With hybrid DFT (HSE06), we obtain for Rb3ScV2O8 (P-3m1) a calculated minimum vertical gap between the valence and conduction bands of 4.83 eV.
Calculations on Pr2C2H (C2/m) with DFT (r2SCAN) yield a ΔEf of -0.41 eV/atom.